DFT results

1. trigonal MgGeN<sub>2</sub> (P3m1, #156): DFT (PBE) Voigt–Reuss–Hill shear modulus 70.15 GPa, Young's modulus (Voigt–Reuss–Hill average) 177.9 GPa, C<sub>11</sub> 234.3 GPa, C<sub>12</sub> 88.34 GPa, C<sub>13</sub> 59.20 GPa, C<sub>33</sub> 268.1 GPa
2. wurtzite Si<sub>0.5</sub>Ge<sub>0.5</sub> (P6<sub>3</sub>mc, #186): DFT-LDA Voigt–Reuss–Hill shear modulus 55.65 GPa, Young's modulus (Voigt–Reuss–Hill average) 136.0 GPa, energy difference ΔE with respect to the R-3m phase 14.32 meV atom⁻¹
3. chalcopyrite SnCdP<sub>2</sub>, same cell size and shape as CdSnAs<sub>2</sub>: PET-OMAD-S (machine-learned potential) Voigt–Reuss–Hill shear modulus 28.90 GPa, Young's modulus (Voigt–Reuss–Hill average) 69.05 GPa, C<sub>11</sub> 65.19 GPa, C<sub>12</sub> 23.55 GPa, C<sub>13</sub> 24.24 GPa, C<sub>33</sub> 64.68 GPa
4. rhombohedral scandium titanium bismuth oxide (ScTi<sub>2</sub>BiO<sub>6</sub>) (R3, #146): SevenNet-0 (machine-learned potential) (remark: doubtful: it relaxed to a cell whose proportions differ from the given one's by over 8%) Voigt–Reuss–Hill shear modulus 45.30 GPa, Young's modulus (Voigt–Reuss–Hill average) 122.5 GPa, C<sub>11</sub> 215.8 GPa, C<sub>12</sub> 125.2 GPa, C<sub>13</sub> 102.3 GPa, C<sub>33</sub> 168.3 GPa